Calculated properties

substitutional nitrogen impurity (N_O) in amorphous InGaZnO4 prepared by melt quenching at 3 K/ps, O site with bonds of 1.85 Å to Ga, 1.97 and 2.14 Å to Zn and 2.21 Å to In before substitution
functional: DFT-HSE06
remark: a learned potential made the glass; not checked against measurements, and a related check on crystals missed; one site in one model
ΔE_rxn of O vacancy filling (½N2 reference, charge 0 → -1, EF = EC, negative when favored): -0.15 eV
ΔE_rxn of O vacancy filling (½N2 reference, charge +2 → -1, EF = EC, negative when favored): -0.30 eV